Simulation summary

GGA-PBEsol gives Ta2PtSn3 (Pmma) a formation energy of -0.22 eV per atom. r²SCAN gives NV (R-3m) a formation energy of -1.32 eV per atom. As measured, NV (Fm-3m) has a formation enthalpy of -52 kcal/mol (298 K). r²SCAN predicts that AgSiTa3 (C2) has a formation energy of -0.26 eV per atom. r2SCAN+rVV10 predicts that SiS2 (P21/c) (no spin) has a formation energy of -0.75 eV per atom. Measurements on SiS2 (Ibam) find a formation enthalpy of -250.6 kJ/mol (298 K). r²SCAN predicts that TiAg5Hg (P4mm) (no spin) has a formation energy of -0.01 eV per atom. r2SCAN+rVV10 gives OS3V2 (P21/m) a formation energy of -1.38 eV per atom. r²SCAN predicts that Au2HfO5 (Fdd2) has a formation energy of -1.44 eV per atom. r²SCAN gives La2Ge2VN5 (P212121) a formation energy of -1.01 eV per atom. r2SCAN+rVV10 predicts that P5SiTi2V (P212121) has a formation energy of -0.78 eV per atom. r²SCAN predicts that FeN4Sr3Y (P21) has a formation energy of -0.99 eV per atom. r²SCAN gives ScHf3N5 (Cm) a formation energy of -1.91 eV per atom. r²SCAN predicts that Mg3MoN4 (P-1) has a formation energy of -0.91 eV per atom.